compound, symmetry, method, DOS within ~0.2 eV of E_F [states/eV per atom]
molybdenum diarsenide (MoAs2), Cmc21, SCAN, 0.164